## CuCrAsBr [R3m], (11-20) surface, 3.7 Å film
DFT (PBE) results
magnetic moment: 0.8 μB per atom

## rutile vanadium dioxide [P42/mnm, No. 136]
DFT (PBEsol) results
magnetic moment: 0.3 μB per atom

## ZrCrRu2 [P4/mmm], (110) surface, 8.9 Å film
DFT (PBE) results
magnetic moment: 0.5 μB per atom

## TaV2C3 [P-62c, No. 190]
DFT (PBEsol) results
magnetic moment: 0.3 μB per atom

## CoNi (11-20) [R-3m, No. 166], d_slab = 7.3 Å
r2SCAN+rVV10 results
magnetic moment: 1.3 μB per atom

## Pd3Ni (001) [C2/c, No. 15], d_slab = 8.8 Å
DFT (r2SCAN) results
magnetic moment: 0.5 μB per atom

## B20 MnSi [P213], (001) surface, 9.0 Å film
DFT (LDA) results
magnetic moment: 0.7 μB per atom

## diiron silicide [Fmmm, No. 69]
DFT (PBEsol) results
magnetic moment: 0.8 μB per atom